Computed values

GGA-PBEsol predicts that L12-ordered NiPt3 has a crystallographic density Dx of 19.11 g/cm³, an average nearest-neighbor distance of 2.704 Å, a unit-cell parameter a of 3.825 Å, a mean bond length at the Pt site for 12-fold coordination of 2.704 Å and a mean bond length at the Ni site for 12-fold coordination of 2.704 Å.
GGA-PBE gives HfTiV2O8 (space group Pm, monoclinic) a crystallographic density Dx of 3.650 g/cm³, an average nearest-neighbor distance of 1.828 Å, a unit-cell parameter a of 6.020 Å, a unit-cell parameter b of 3.781 Å, a unit-cell edge length c of 9.125 Å and a lattice parameter β (conventional cell) of 91.96 deg.
GGA-PBE predicts that HfZr3C4 (space group I4/mmm) has a crystallographic density Dx of 8.032 g/cm³, an average nearest-neighbor distance of 2.342 Å and a mean bond length at the C site for 6-fold coordination of 2.347 Å.
GGA-PBEsol gives CaSn3Ta4O14 (space group R-3m, rhombohedral) a crystallographic density Dx of 7.580 g/cm³, an average nearest-neighbor distance of 2.064 Å, a unit-cell parameter a of 7.453 Å, a unit-cell edge length c of 18.36 Å, a mean bond length at the Ca site for 2-fold coordination of 2.237 Å and a mean bond length at the Sn site for 2-fold coordination of 2.304 Å.
GGA-PBE gives Cd2HgZn2Se4S (space group Cm, monoclinic) a crystallographic density Dx of 5.660 g/cm³, an average nearest-neighbor distance of 2.528 Å, a unit-cell parameter a of 13.94 Å, a unit-cell parameter b of 4.196 Å, a unit-cell edge length c of 10.38 Å and a lattice parameter β (conventional cell) of 119.1 deg.
GGA-PBE predicts that Ca2TiNbO6 (space group P4/mmm, tetragonal) has a crystallographic density Dx of 4.240 g/cm³, an average nearest-neighbor distance of 2.110 Å, a unit-cell parameter a of 3.958 Å, a unit-cell edge length c of 7.921 Å and a mean bond length at the Ca site for 12-fold coordination of 2.804 Å.
GGA-PBEsol predicts that HfZrNbGeO8 (space group Pm) has a crystallographic density Dx of 6.944 g/cm³, an average nearest-neighbor distance of 1.981 Å, a unit-cell parameter a of 5.358 Å, a unit-cell parameter b of 3.465 Å, a unit-cell edge length c of 7.399 Å and a lattice parameter β (conventional cell) of 101.4 deg.
GGA-PBE predicts that BaPbHfSnO6 (space group I-4, tetragonal) has a crystallographic density Dx of 8.556 g/cm³, an average nearest-neighbor distance of 2.221 Å, a unit-cell parameter a of 5.855 Å, a unit-cell edge length c of 8.352 Å, a mean bond length at the Hf site for 6-fold coordination of 2.088 Å and a mean bond length at the Sn site for 6-fold coordination of 2.089 Å.
GGA-PBE gives ZrHf2TaNbN5 (space group Imm2, orthorhombic) a crystallographic density Dx of 11.51 g/cm³, an average nearest-neighbor distance of 2.234 Å, a unit-cell parameter a of 3.185 Å, a unit-cell parameter b of 4.505 Å, a unit-cell edge length c of 15.92 Å and a mean bond length at the Nb site for 6-fold coordination of 2.249 Å.
GGA-PBEsol gives K2PdH4 (space group I4/mmm) a crystallographic density Dx of 2.495 g/cm³, an average nearest-neighbor distance of 1.979 Å, a unit-cell parameter a of 5.760 Å, a unit-cell edge length c of 7.567 Å and a mean bond length at the K site for 8-fold coordination of 2.807 Å.
DFT-LDA gives HfTi3N4 (space group Pm-3m, cubic) a crystallographic density Dx of 8.097 g/cm³, an average nearest-neighbor distance of 2.132 Å, a unit-cell parameter a of 4.264 Å, a mean bond length at the Ti site for 6-fold coordination of 2.132 Å and a mean bond length at the Hf site for 6-fold coordination of 2.132 Å.
GGA-PBE predicts that Mg3ZnO4 (space group Pm-3m) has a crystallographic density Dx of 4.296 g/cm³, an average nearest-neighbor distance of 2.138 Å, a unit-cell parameter a of 4.276 Å, a mean bond length at the Mg site for 6-fold coordination of 2.138 Å and a mean bond length at the Zn site for 6-fold coordination of 2.138 Å.